DFT results

We ran hybrid DFT (HSE06) on tetragonal InMg2CuTe4 in No. 121 and found that its theoretical direct band gap is 1.75 eV.
When orthorhombic PtZnBaTe3 in No. 26 is calculated with DFT (r2SCAN), the theoretical direct band gap is 1.20 eV.
When monoclinic HfMnLaO5 in No. 4 is calculated with r2SCAN+U, the theoretical direct band gap is 1.73 eV.
We ran DFT (r2SCAN) on monoclinic InAuBaO4 in No. 15 and found that its theoretical direct band gap is 2.35 eV.
We ran hybrid DFT (HSE06) on monoclinic CaSeO4 in No. 15 and found that its theoretical direct band gap is 2.95 eV and its theoretical SOC-corrected band gap is 2.95 eV.
We ran DFT (r2SCAN) on orthorhombic MnKO4 in No. 52 and found that its theoretical direct band gap is 2.24 eV.
When Be4SiN4 in Cm is calculated with hybrid DFT (HSE06), the theoretical direct band gap is 5.69 eV.
When orthorhombic Co2Bi2O5 in No. 29 is calculated with r2SCAN+U+rVV10, the theoretical direct band gap is 1.30 eV.